Calculations on the (110) surface plane of tetragonal CoNi2Cu2Al5 [P4mm] (thickness t = 8.2 Å) with HSE06 hybrid DFT (remark: doubtful) yield a work function Φ of 4.72 eV. With DFT (PBEsol), we obtain for the (101) surface of La4YGa5 [P4/mmm] (14.4 Å film) a work function Φ of 3.32 eV. With r2SCAN meta-GGA, we obtain for the (010) surface plane of orthorhombic Nb2Co3Cu [Ama2] (thickness t = 4.1 Å) a work function Φ of 4.04 eV. With DFT-LDA, we obtain for the (110) surface plane of orthorhombic CsVSe3 [C2221] (thickness t = 19.4 Å) a work function Φ of 3.86 eV. With DFT-LDA, we obtain for the (11-20) surface plane of trigonal Sc2O [P-3m1] (thickness t = 6.4 Å) a work function Φ of 2.54 eV. Calculations on the (0001) surface plane of hexagonal Ti3AsSe3 [P63/m] (thickness t = 5.3 Å) with DFT (PBEsol) yield a work function Φ of 4.53 eV. With DFT-LDA, we obtain for the (010) surface plane of orthorhombic Mg2NiGa3 [Cmcm] (thickness t = 4.2 Å) a work function Φ of 3.99 eV. With HSE06 hybrid DFT, we obtain for the (110) surface plane of tetragonal Hf3Ru2Pd [P4/mmm] (thickness t = 9.0 Å) a work function Φ of 4.23 eV. Calculations on the (101) surface plane of tetragonal Ti5AlPb2 [I4/mcm] (thickness t = 4.6 Å) with WC yield a work function Φ of 3.74 eV. With mBEEF, we obtain for the (010) surface plane of orthorhombic La2IrPd [Amm2] (thickness t = 5.9 Å) a work function Φ of 3.18 eV. Calculations on the (11-20) surface plane of hexagonal MnCo3 [P-6m2] (thickness t = 3.7 Å) with HSE06 hybrid DFT (remark: doubtful: the cells may differ in a second way, such as a distortion that only some of them made, so their differences needn't come from the stated change) yield a work function Φ of 3.81 eV. Calculations on the (100) surface plane of tetragonal RuCo2CuAl4 [I4/mmm] (thickness t = 3.9 Å) with HSE06 hybrid DFT yield a work function Φ of 4.74 eV. With HSEsol+SOC, we obtain for the (100) surface plane of tetragonal Ir2PdSi2 [P4/mbm] (thickness t = 10.5 Å) a work function Φ of 5.13 eV. Calculations on the (100) surface plane of tetragonal Pd3Sn [I4/mmm] (thickness t = 4.1 Å) with SOGGA yield a work function Φ of 4.75 eV. With r2SCAN meta-GGA, we obtain for a (100) thin film of Nb2Se (thickness ~14 Å, Sb replacing the outermost Nb atoms) a work function Φ of 4.19 eV. With DFT (PBEsol), we obtain for the (100) surface plane of tetragonal YCu2Ga2 [P4/nmm] (thickness t = 8.1 Å) a work function Φ of 4.14 eV.